HSE gives Ag1 As1 Ba1 Te3(110) surface (space group P2<sub>1</sub>/m, #11) (7.8 Å thick) a calculated band gap of 1.39 eV.
r²SCAN gives C2 Mo1 Si1 (space group P1, #1) a DOS near E<sub>F</sub> (about ±0.4 eV) of 0.349 states/eV per atom.
optPBE-vdW predicts that Co2 Sc1 Ti1 (space group Fm-3m, #225) has a total magnetic moment per atom of 0.23 μB/atom.
r2SCAN+D3(BJ) predicts that a sheet of CuS2C2O6F6 (space group P-1) (1 layer) has an E<sub>vac</sub> − E<sub>CBM</sub> of 5.92 eV.
LDA predicts that MgPb3S4 (space group C2/m) has a calculated band gap of 0.59 eV.
GGA-PBEsol predicts that Al1 As3 Ga4 Sb2(11-20) surface (space group R3m, #160) (4.1 Å thick) has a surface formation energy of 0.49 J/m^2.
r2SCAN+D3(BJ)-ATM gives a sheet of silver tetrachloroaurate (AgAuCl<sub>4</sub>) an ionisation energy of 7.05 eV.
HISS predicts that the (110) surface of Ca2Ge3O8 (space group C2/m) (15.4 Å film) has a calculated band gap of 5.83 eV.
r²SCAN predicts that Cd1 Pb3 Se1 Te3(010) surface (space group Amm2, #38) (8.8 Å thick) has an E<sub>vac</sub> − E<sub>CBM</sub> of 3.58 eV.
r²SCAN gives silicon replacing gallium (SiGa) (site 4 of 4) in As1 Ga6 Sb5 (space group R3, #146) (on 1 of 12 sublattice sites) a calculated gap between the highest occupied and lowest unoccupied levels of 0.000 eV.
r2SCAN+SOC predicts that Nb3 Ti1(110) surface (space group Fm-3m, #225) (18.4 Å thick) (remark: doubtful) has a DOS near E<sub>F</sub> (about ±0.2 eV) of 1.628 states/eV per atom.
r2SCAN+SOC gives a neutral scandium-site vacancy (VSc) in Sc1 Te1 Y1 (space group P4/nmm, #129) (24-atom simulation cell) a DOS near E<sub>F</sub> (about ±0.4 eV) of 0.746 states/eV per atom.
r²SCAN gives S substituting for P in Ga4PAsSb2 (space group I-4) (1 in 4) a ΔE<sub>sub</sub> of 0.53 eV.
rMS-RPBEl gives Al1 N1 Ti1(100) surface (space group I-4m2, #119) (8.3 Å thick) (remark: doubtful: it includes the strain energy of another functional's geometry) a surface formation energy of 0.98 J/m^2.
HSEsol predicts that aluminum replacing germanium (AlGe) (site 1 of 3) in Ge4 Nb3 Ti3 (space group C2, #5) (on 1 of 12 sublattice sites) has a DOS near E<sub>F</sub> (about ±0.4 eV) of 0.309 states/eV per atom.
HSE predicts that Al2 As3 In1(100) surface (space group Pmn2<sub>1</sub>, #31) (6.2 Å thick) has an ionisation energy of 5.70 eV.
PET-OMat-S (machine-learned potential) gives In substituting for Ti in Ti2MnSe6 (space group C2/m) (1 in 6) (remark: doubtful: it includes the strain energy of another functional's geometry) a ΔE<sub>sub</sub> of 2.87 eV.
r2SCAN+SOC predicts that In substituting for Pd (11-fold site) in Pd5AuAs (space group P4/mmm) (1 in 20) has a DOS near E<sub>F</sub> (about ±0.4 eV) of 0.460 states/eV per atom.
GGA-PBEsol gives gold replacing indium (AuIn) in D019 Ti<sub>3</sub>In (space group P6<sub>3</sub>/mmc, #194) (on 1 of 6 sublattice sites) a DOS near E<sub>F</sub> (about ±0.4 eV) of 1.301 states/eV per atom.
BEEF-vdW predicts that cadmium replacing sodium (CdNa) in F6 Na2 Ru1 (space group P-31m, #162) (on 1 of 6 sublattice sites) has a DOS near E<sub>F</sub> (about ±0.4 eV) of 0.390 states/eV per atom, a spin polarization near the Fermi level of -97.52 %, a net spin magnetic moment per cell of 5 μB and a highest spin moment of any atom of 1.332 μB.
LDA (VWN) gives Nb1 Pd3 (space group P6<sub>3</sub>/mmc, #194) a DOS near E<sub>F</sub> (about ±0.4 eV) of 0.559 states/eV per atom.
HSE gives Hf2 N3 Zn3 Zr16 (space group P1, #1) (short dopant–dopant distance) a DOS near E<sub>F</sub> (about ±0.4 eV) of 0.595 states/eV per atom.
r2SCAN+rVV10 predicts that As1 Sn3 Te2(001) surface (space group C2/m, #12) (6.6 Å thick) (remark: doubtful: it includes the strain energy of another functional's geometry) has a surface formation energy of 0.42 J/m^2.
LDA gives neutral antisite zinc on the germanium sublattice (ZnGe) in Ge1 P4 Si1 Zn2 (space group I-4, #82) (relative to the pure elements, supercell of 40 atoms) (remark: doubtful: it includes the strain energy of another functional's geometry) an E<sub>f</sub> of 1.23 eV.